Computed values

Formula	Symmetry	Theory	Volume per atom [A^3/atom]
ZnNi$_{3}$S$_{4}$	Pmn2$_{1}$	r²SCAN+rVV10	15.2
Ca$_{5}$ZnO$_{6}$	C2/m	DFT-r2SCAN	13.1
Ti2FeNi	Fm-3m	DFT-r2SCAN	13.3
GdVB4	P6/mmm	DFT-r2SCAN	9.8